Simulation summary

crystal, space group, functional, result
Ti5Pd, "Cmmm, orthorhombic", EAM (force field), shear modulus (Hill average) 29.73 GPa; Young's modulus (Hill average) 82.69 GPa; Poisson's ratio (Hill average) 0.391
Cd5S3Te2, R3m, PET-MAD-S 1.6 (machine-learned potential), shear modulus (Hill average) 15.52 GPa; Young's modulus (Hill average) 42.09 GPa; elastic constant C11 73.94 GPa; elastic constant C12 37.57 GPa; elastic constant C13 33.51 GPa; elastic constant C33 80.26 GPa